DFT results

r2SCAN-L predicts that TiMnIrNi (space group Pmmm) (remark: not the ground state) has a density of states within about 0.2 eV of the Fermi level of 0.560 states/eV per atom, a mean Fermi velocity of 3.599 10⁵ m/s, a spin polarisation near the Fermi level of -66.24 % and a largest spin moment on one atom of 3.396 μB.
r2SCAN+D3(BJ)-ATM predicts that TaAg2Cu3 (space group P4mm) has a density of states within about 0.2 eV of the Fermi level of 0.488 states/eV per atom.
DFT (PBEsol) gives the Mg-Zr-Cu compound MgZr2Cu (space group P4mm) a density of states within about 0.2 eV of the Fermi level of 0.688 states/eV per atom, a mean Fermi velocity of 3.524 10⁵ m/s, a shear modulus (Hill average) of 37.87 GPa, a Young's modulus (Hill average) of 97.69 GPa, an elastic constant C11 of 121.4 GPa and an elastic constant C12 of 37.44 GPa.
DFT (LDA) predicts that Y2CuIn (space group Fm-3m) has a density of states within about 0.2 eV of the Fermi level of 0.914 states/eV per atom, a mean Fermi velocity of 2.015 10⁵ m/s, a shear modulus (Hill average) of 29.71 GPa, a Young's modulus (Hill average) of 78.96 GPa, an elastic constant C11 of 103.6 GPa and an elastic constant C12 of 63.65 GPa.
OFR2 predicts that delta1-MoN has a density of states within about 0.2 eV of the Fermi level of 0.549 states/eV per atom and a mean Fermi velocity of 6.252 10⁵ m/s.
DFT (r2SCAN) gives TaRhIr2 (space group P4/mmm) a density of states within about 0.2 eV of the Fermi level of 0.352 states/eV per atom, a mean Fermi velocity of 6.448 10⁵ m/s, a Drude plasma energy (mean over directions) of 5.388 eV, a Drude plasma energy (in the basal plane) of 5.473 eV, a Drude plasma energy (along c) of 5.214 eV and a resistivity times mean free path, ρλ (mean over directions) of 12.47 10⁻¹⁶ Ω m².
DFT (PBEsol) gives Al3N2Sb (space group P3m1) (in the unit cell of Al3N2As) a density of states within about 0.2 eV of the Fermi level of 0.416 states/eV per atom.
DFT (PBEsol) predicts that the Sc-Pd-Li-Au compound Sc2Pd2LiAu (space group Amm2) has a density of states within about 0.2 eV of the Fermi level of 0.656 states/eV per atom, a shear modulus (Hill average) of 33.09 GPa, a Young's modulus (Hill average) of 89.94 GPa, a Poisson's ratio (Hill average) of 0.359, a longitudinal speed of sound in a polycrystal of 4.244 km/s and a transverse speed of sound in a polycrystal of 1.990 km/s.
vdW-DF-cx gives the V-W-Ir-Pt compound VWIrPt (space group Pmmm) a density of states within about 0.2 eV of the Fermi level of 0.534 states/eV per atom and a mean Fermi velocity of 5.668 10⁵ m/s.
MS-PBEl gives the Ba-Ag-Bi compound BaAgBi (space group P-6m2) (in the unit cell of BaAgSb) a density of states within about 0.2 eV of the Fermi level of 0.200 states/eV per atom and a mean Fermi velocity of 2.523 10⁵ m/s.
DFT (LDA) predicts that the V-Co compound VCo (space group Pm-3m) (in the unit cell of VRu) has a density of states within about 0.2 eV of the Fermi level of 1.323 states/eV per atom, a mean Fermi velocity of 2.238 10⁵ m/s, a spin polarisation near the Fermi level of 59.58 % and a largest spin moment on one atom of 1.230 μB.
DFT (r2SCAN) gives the Ba-Mg-Pd-Al compound BaMgPd2Al2 (space group P-3m1) a density of states within about 0.2 eV of the Fermi level of 0.554 states/eV per atom.